Computed values

1. Pt2Ni, film with its surfaces parallel to the (0001) planes, ~13 Å thick ({111} of the parent cubic lattice), outermost Pt replaced by Rh: DFT (LDA) (remark: doubtful) net magnetic moment μ 0.63 μ_B/atom
2. Tl2VCS [P-6m2, #187], (11-20) surface plane, 6.9 Å thick: DFT-HSE06 net magnetic moment μ 0.20 μ_B/atom
3. Fe2O3 [R-3c, #167], (0001) surface plane, 4.4 Å thick: DFT-PBEsol (remark: doubtful) net magnetic moment μ 0.25 μ_B/atom
4. VO2, (100) film, about 9 Å thick: RPBE net magnetic moment μ 0.33 μ_B/atom
5. CuFeCl4 [C2/m, #12], nanosheet, 1L nanosheet: DFT (LDA) net magnetic moment μ 0.83 μ_B/atom
6. B20 MnSi: DFT-r2SCAN net magnetic moment μ 0.97 μ_B/atom [expt.: saturation moment per atom 0.2 μB (below Curie temperature)]
7. MnAu4 [I4/m, #87], (110) surface plane, 13.6 Å thick: DFT-PBEsol net magnetic moment μ 0.85 μ_B/atom
8. AgTiGe, (10-10) film, about 12 Å thick (on the ordered crystal's own axes), with Zn for the outermost Ag: DFT-PBEsol net magnetic moment μ 0.08 μ_B/atom